First-principles data

r2SCAN+rVV10 gives CaB₂Se₆ [Cmce, #64] a cell volume per atom of 23.4 Å^3/atom. r²SCAN predicts that La2Ga3Si [Pmm2] has an ε′(633 nm) of -2.6 and an imaginary part of the dielectric constant at a wavelength of 633 nm of 17.